## Rh5Ni3 (I-4m2)
r2SCAN-L results
mean density of states in a window of roughly ±0.2 eV centred on EF: 1.265 states/eV per atom
electron spin polarization in an energy window around EF: -15.03 %
maximum local spin moment: 0.790 Bohr magnetons

## CaMgAuSi2 (I-4m2), at the lattice parameters of SrMgAuSi2
DFT-PBEsol results
mean density of states in a window of roughly ±0.2 eV centred on EF: 0.225 states/eV per atom
G_VRH: 39.72 GPa
aggregate Young's modulus Y (VRH): 98.47 GPa
elastic stiffness c11: 112.6 GPa
elastic stiffness c12: 24.72 GPa
elastic stiffness c13: 39.50 GPa

## MnCuS2 (R-3m)
DFT-r2SCAN results
remark: doubtful: it relaxed to a cell whose proportions differ from the given one's by over 8%
mean density of states in a window of roughly ±0.2 eV centred on EF: 0.372 states/eV per atom
Fermi velocity averaged over the Fermi surface: 2.906 10⁵ m/s
electron spin polarization in an energy window around EF: 99.99 %
maximum local spin moment: 3.967 Bohr magnetons

## Mg4CuGa (I422), at 2 GPa
WC results
mean density of states in a window of roughly ±0.2 eV centred on EF: 0.359 states/eV per atom

## beta-tungsten monoboride, [010] axis strained uniaxially by -0.8%
DFT-r2SCAN results
mean density of states in a window of roughly ±0.2 eV centred on EF: 0.367 states/eV per atom
Fermi velocity averaged over the Fermi surface: 6.933 10⁵ m/s
elastic strain energy: 0.764 meV/atom
longitudinal stress in uniaxial tension (+) or compression (−): -3.348 GPa

## Mo3Ru3AgAl (Pmm2), +4.5% [010]/[001] shear strain
DFT-HSE06 results
remark: doubtful: this method may have relaxed the cell to another structure than the given one
mean density of states in a window of roughly ±0.2 eV centred on EF: 0.463 states/eV per atom
elastic strain energy: -4.055 meV/atom
τ_shear: 0.464 GPa

## CoRu2Sb (Fm-3m)
DFT-PBEsol results
mean density of states in a window of roughly ±0.2 eV centred on EF: 1.048 states/eV per atom
Fermi velocity averaged over the Fermi surface: 2.118 10⁵ m/s
electron spin polarization in an energy window around EF: -41.56 %
G_VRH: 85.51 GPa
aggregate Young's modulus Y (VRH): 228.8 GPa
elastic stiffness c11: 313.9 GPa

## CuAl2Se4 (R-3m)
DFT (LDA) results
remark: doubtful
mean density of states in a window of roughly ±0.2 eV centred on EF: 0.318 states/eV per atom

## RhPtAg2Al4 (P4mm)
DFT-PBEsol results
mean density of states in a window of roughly ±0.2 eV centred on EF: 0.345 states/eV per atom
G_VRH: 25.12 GPa
aggregate Young's modulus Y (VRH): 71.17 GPa
elastic stiffness c11: 154.0 GPa
elastic stiffness c12: 151.2 GPa
elastic stiffness c13: 133.8 GPa

## Co4Pt3Ni3 (P3m1)
DFT-PBEsol results
mean density of states in a window of roughly ±0.2 eV centred on EF: 1.132 states/eV per atom
electron spin polarization in an energy window around EF: -66.12 %
maximum local spin moment: 1.897 Bohr magnetons

## Mg5Sc3 (I4/mmm)
BLYP results
mean density of states in a window of roughly ±0.2 eV centred on EF: 0.955 states/eV per atom

## Ba2Fe2OSe2H2 (I4/mmm)
DFT (LDA) results
mean density of states in a window of roughly ±0.2 eV centred on EF: 0.534 states/eV per atom
electron spin polarization in an energy window around EF: -60.53 %
maximum local spin moment: 3.324 Bohr magnetons

## ordered ScTe0.5Se0.5 (P4/mmm)
WC results
mean density of states in a window of roughly ±0.2 eV centred on EF: 0.729 states/eV per atom
Fermi velocity averaged over the Fermi surface: 5.330 10⁵ m/s

## TaNb2Cr2N5 (Imm2), external pressure of 15 GPa
r2SCAN+rVV10 results
mean density of states in a window of roughly ±0.2 eV centred on EF: 0.382 states/eV per atom
electron spin polarization in an energy window around EF: -0.65 %
maximum local spin moment: 2.436 Bohr magnetons

## HfTiVSe6 (Cm), +3% uniaxial strain along [010]
BEEF-vdW results
mean density of states in a window of roughly ±0.2 eV centred on EF: 0.542 states/eV per atom
electron spin polarization in an energy window around EF: 79.50 %
maximum local spin moment: 1.288 Bohr magnetons
elastic strain energy: 5.539 meV/atom
longitudinal stress in uniaxial tension (+) or compression (−): 2.287 GPa

## MnAlB (C2/m), +2.4% (001) biaxial strain
AM05 results
mean density of states in a window of roughly ±0.2 eV centred on EF: 0.288 states/eV per atom